Calculated properties

Compound & System & Theory & Remark & log10(k_Eyring/s⁻¹) per bond at 80 °C with 1 mol/L etchant \\
\hline
the aqueous cleavage of the Ga-O bond of Ga(OH)2(H2O)-OGa(OH)2(H2O) (a cluster model of Ga2O3) by OH⁻ & 3 further explicit waters, etchant at 1 mol/L, hydrolysis & PBE0-D3(BJ)/SMD//B3LYP-D4 & this method missed its lab check; the change with temperature is unreliable; the metal has fewer neighbors than in many solids, so may react far more easily than its film; the metal may hold too few waters; ωB97M-V's barriers on metals are below measured ones; forms with a further bridge, which can be much lower, were left out & 8.2 \\